Ga substituting for Ge in Cs2GeF2Cl4 (I4/mmm) (1 in 4) was studied in DFT-LDA, where its energy of substitution equals 0.75 eV.